aqueous reaction with reactants H2O and SiH(OH)2(NHSiH3) and products SiH3(NH2) and SiH(OH)3, pure water as a continuum only, non-dissociated solutes at 1 mol/L by PBE0-D3(BJ)/SMD//B3LYP-D4 (remark: checked against only a few measurements) => Gibbs energy of reaction at 25 °C -35.0 kJ/mol
HBr(aq) + Ga(OH)2(NHGa(OH)2(H2O))(H2O)(aq) → Ga(OH)2(NH2)(H2O)(aq) + GaBr(OH)2(H2O)(aq), pure water as a continuum only, non-dissociated solutes at 1 mol/L by PBE0-D3(BJ)/SMD//B3LYP-D4 (remark: checked against only a few measurements) => Gibbs energy of reaction at 25 °C -84.0 kJ/mol